PBEsol ΔSCF on r2SCAN+rVV10 geometries run on clean RuAl(110), surface Ru atom (bonded to 6 Al and 4 Ru, and to O of the adsorbate; 0.1 Å above the adsorbate-free surface's top heavy atom) beside intact adsorbed H2O, coverage 1.00 per nm² (remark: its lab check passed, but had no case like this) finished: Ru 3d5/2 BE shift from the substrate signal = 0.11 eV